When the niobium digermanide (11-21) surface [P6222] is calculated with DFT-r2SCAN (remark: on (11−21), N next to Nb, H to Ge and Nb), the final-state energy for NH3 dissociation onto adjacent sites (r2SCAN) is -0.64 eV.

When Lu3BC3 [Cmcm] is calculated with DFT-r2SCAN, the formation energy is -0.6 eV atom⁻¹.

When LiCaBi [Pnma] is calculated with DFT-HSE06, the calculated band gap is 1.0 eV.

We ran RPBE on the CuYSi (11-20) surface [P63/mmc] (slab: large) and found that its DFT-RPBE adsorption energy E_ads of H is -0.738 eV.

When InZnAgTe3 [C222] is calculated with r²SCAN+rVV10, the modulus of rigidity (G) is 16 GPa and the modulus of elasticity is 44 GPa.

When Ta3YO9 [P21/m] is calculated with a fit to the RPA's screening (on r²SCAN's bands), the inverse screening length μ is 1.39 Å⁻¹.

We ran r²SCAN+rVV10 on the Heusler AlNbRu2 (100) surface and found that its specific surface energy is 3.5 J m⁻².

When IrIn31Te16Se32 [Cm] is calculated with r²SCAN+rVV10, the magnetic moment per atom is 0.0 μB/atom.